Formula; Symmetry; Functional; Remark; Density of states within about 0.4 eV of the Fermi level [states/eV per atom]
tetragonal NiRhSi4; P4/mmm; SG4; doubtful; 0.238